Computed values

compound, symmetry, system, method, theoretical energy band gap [eV], lab value
CoRe, "P-6m2, no. 187", -, r²SCAN, 0.00, -
Cu2S4SiZn, "P2_1/c, no. 14", nonmagnetic calculation, HSE06, 3.00, "Cu2S4SiZn (orthorhombic, wurtzite-derived, Pmn21): band gap = 3.04 eV"
AsNbO5, "P4/n, no. 85", -, DD-r2SCANH with spin-orbit coupling, 5.76, -
Na3TlLa4Se8, R-3m, -, an optimally tuned hybrid with spin-orbit coupling, 2.20, -
Zn2Ti4N3, P-3m1, -, r²SCAN, 0.00, -
N8Si5Yb2, "Cc, no. 9", -, HSE06, 2.16, -
Cs4H10Mg3, "I4/mmm, no. 139", -, HSE06, 3.41, -
NbB3O7, Cm, -, r²SCAN, 3.44, -
O3RaSi, "C2/c, no. 15", -, HSE06, 5.75, -
As3Sb3Se16W8, "P3, no. 143", -, HSE06, 1.33, -
Te3Y2, "R-3m, no. 166", -, DD-RSH-CAM with spin-orbit coupling, 1.44, -
Li2HgSiO4, Pmn21, -, evGW0, 4.05, -